Computed values

## H/Ru(0001) (1 ML, fcc hollow), C atom (in C8H25N4Ti, which has no bond to the surface; bonded to 3 H and N; one of 8 alike) of reacted Ti(NMe2)4 (turned into C8H25N4Ti (with H from the slab, with no bond to the surface)), at a coverage of 0.99/nm²
r2SCAN on r2SCAN+rVV10 geometries results
remark: other products may be lower; the hole is probably overscreened in this small cell; a charge-transfer final state, so the main line may lie higher
atoms-in-molecules (AIM) charge on C with the core vacancy present and its charge counted: -0.81 e
screening electrons gained by the adsorbate with the core hole (Bader count, which overstates charge transfer): 0.54

## [Ti(C2H4NO2)(OH)3(H2O)] in water, distorted octahedral, singlet, ligand bound by 1 O on N and 1 carbonyl O, protonated at amide N; ligand, in any protonation state: acetohydroxamate
B3LYP-D4/C-PCM with no outer waters results
O–H distance for the bond involving the most positive hydrogen atom: 0.971 Å
zero-point energy: 343.1 kJ/mol
titanium coordination number (CN): 6

## interstitial N at the Σ9 (221)[1-10] symmetric tilt grain boundary in CsCl-type RuAl, 3.75 solute atoms per nm²
LAK + Landauer transport results
remark: the same calculation in r2SCAN missed its lab check on pure metals' clean boundaries; may not be converged
additional specific resistance due to the solute: 0.486 fΩ m²
ASR (area-specific resistance): 1.39 fΩ m²
mean electron reflectivity: 65.6 %
Landauer G/A: 0.4733 ×10¹⁵ S/m²

## amorphous InGaZnO_x (In/Ga/Zn molar ratio 1/1/4), O atom (bonded to 1 In, 1 Ga and 1 Zn; 3.58 Å from the defect) at an O vacancy (charge +2; the missing O was bonded to 1 In, 1 Ga and 1 Zn; nearest metals Ga at 1.9 Å, In at 2.1 Å, Zn at 2.3 Å, Zn at 3.2 Å and Zn at 3.3 Å)
r2SCAN meta-GGA results
remark: not checked against measurements; a learned potential made the glass; includes a lasting rearrangement of the glass; without the cell's charged background, about 0.2 eV higher per unit of positive charge; with the core hole its sign may differ
initial-state ΔBE(O 1s) vs. the O mean in the defect-free film: -0.09 eV
defect-induced initial-state shift in the O 1s binding energy of the same atom: -0.14 eV

## Si(111), with one Cl on each top Si atom, etch step H(g) → H (on the site's own Si), with the surface's Si-Si (the named bond) parted (the first reaction of H• near the Si-Si back bond of (*Si)2SiCl2; once the site has reacted with 1 Cl2), 1.15 nm² cell
RPBE//r2SCAN+rVV10 results
remark: not checked against measurements; an adsorbed atom starts beneath the surface; includes the strain of a crowded layer; its electronic state is in doubt; the path was followed in a higher electronic state
reaction energy with the separated reactants as the zero of energy: -2.53 eV

## a single Ru adatom on one layer of pseudomorphic Cu on Rh(111)
DFT (PBEsol) results
remark: functionals disagree on its spin; the added element's arrangement is assumed
nearest Cu neighbor distance in the transition-state geometry of the most favorable hop: 2.32 Å
adatom height at the transition state of the easiest hop, relative to the clean surface's outermost atom: 1.61 Å
net Bader charge at the saddle point of the lowest-energy hopping path: -0.02 e
abs(μ_spin) on the adatom (Hirshfeld, easiest-hop saddle): 2.14 μB

## tantalum monophosphide (I41md, No. 109)
rev-vdW-DF2 results
remark: not checked against measurements
formation free energy at 200 °C with harmonic phonons, referenced to solid Ta and black phosphorus: -0.925 eV/atom
formation free energy at 300 °C with harmonic phonons, referenced to solid Ta and black phosphorus: -0.916 eV/atom
formation free energy at 400 °C with harmonic phonons, referenced to solid Ta and black phosphorus: -0.908 eV/atom

## a-SiO2 with an OH site density of 4.1 sites/nm², reaction iPrOH → OiPr* + H* (by O-H scission, opening one of the surface's Si-O bonds; iPrOH = isopropanol), 1.45 nm² slab cell, gas phase at 10 Pa
transition-state theory on r2SCAN+rVV10 results
remark: this method missed its lab check on sticking probabilities; a higher saddle may lie on the way; a lower path may exist; one patch of a glass that a learned potential made; the product can fall back, so it assumes a further step that takes 1 s; the slab has a lower form; with estimated vibrations
log10(net TOF / s⁻¹) at 150 °C, without competing reactions: -3.8
log10(net TOF / s⁻¹) at 250 °C, without competing reactions: -4.6
log10(net TOF / s⁻¹) at 350 °C, without competing reactions: -6.0
log10(net TOF / s⁻¹) at 450 °C, without competing reactions: -7.0

## amorphous In-Ga-Zn oxide (In:Ga:Zn = 1:3:2), O vacancy holding two H (charge +1; as two H on metals; the missing O was bonded to 1 In, 1 Ga and 2 Zn; nearest metals Ga at 1.7 Å, Zn at 1.9 Å, Zn at 2.3 Å, In at 2.8 Å and Zn at 3.5 Å)
r2SCAN meta-GGA results
remark: not checked against measurements; a learned potential made the glass; this form is never the stable one in HSE06
overall ESR hyperfine broadening from In, Ga and H nuclei (standard deviation σ): 19.9 mT
rms width of the whole ESR spectrum from In, Ga and H hyperfine coupling with the dominant nucleus omitted: 3.7 mT
spin participation ratio (as a fraction of a cell of about 170 atoms): 0.020

## Cu(iPr-amd) adsorbed on Al-terminated θ-CuAl2(001) precovered with 15.9 Al per nm², 1.83 nm² cell, iPr-amd: N,N'-diisopropylacetamidinate
RPBE//rev-vdW-DF2 results
remark: the same calculation in rev-vdW-DF2 missed its lab check on clean surfaces
energy of adsorption (negative = exothermic): -3.15 eV
change in E_ads with respect to the pristine surface (positive = less strongly bound): -0.27 eV

## F-adsorbed cubic TaN(100) (θ = 1.3 F/nm², initially adsorbate-free surface), surface unit cell of 0.77 nm²
r2SCAN+rVV10 results
remark: from a provisional projection; the starting surface has a lower form
mean ICOHP per F-Ta bond, added F with 1 Ta neighbors: -6.29 eV
average F–Ta ICOBI of added F atoms coordinated to 1 Ta: 0.69

## cuprostibite (dicopper antimonide)
DFT (PBEsol) results
remark: not checked against measurements
specific Sharvin conductance, (001) plane: 0.613 ×10¹⁵ S/m²
specific Sharvin conductance, (100) plane: 0.714 ×10¹⁵ S/m²
specific Sharvin conductance, (110) plane: 0.695 ×10¹⁵ S/m²
specific Sharvin conductance, (101) plane: 0.677 ×10¹⁵ S/m²
specific Sharvin conductance, (111) plane: 0.680 ×10¹⁵ S/m²
⟨G/A⟩ in the ballistic limit, averaged over all plane normals: 0.675 ×10¹⁵ S/m²